Computed values

La₃AuCu₂ in P4/mmm, tetragonal | DFT (PBEsol) (remark: doubtful) | density of states within about 0.2 eV of the Fermi level: 0.975 states/eV per atom
NbIrCo in P6₃/mmc, hexagonal, +1.2% [11-20] uniaxial strain | DFT (PBEsol) | density of states within about 0.2 eV of the Fermi level: 0.777 states/eV per atom | energy relative to the unstrained cell: 2.121 meV/atom | uniaxial stress, positive in tension: 4.222 GPa